First-principles data

Q: What does rev-vdW-DF2 give for a 6-layer stack of BN in Ab Bc Ab Bc Ca Bc stacking (sites lettered from the bottom, anions in capitals) (remark: not checked against measurements)?
A: The a (fixed at the monolayer value) is 2.509 angstrom, the potential step ΔV (upper minus lower vacuum) is 141.8 mV and the out-of-plane 2D polarisation (positive upwards) is 1.256 pC/m.

Q: What does binary-encounter-Bethe (BEB) theory on G0W0 levels//ωB97X-D3(BJ) give for gaseous GeClI3 (name: chlorotriiodogermane) (remark: not checked against measurements)?
A: The total electron-impact ionization cross section Q_ion(70 eV) is 22.5 Å², the total electron-impact ionization cross section Q_ion(100 eV) is 20.6 Å², the total electron-impact ionization cross section Q_ion(200 eV) is 14.9 Å², the total electron-impact ionization cross section Q_ion(500 eV) is 8.16 Å² and the total electron-impact ionization cross section Q_ion(1000 eV) is 4.80 Å².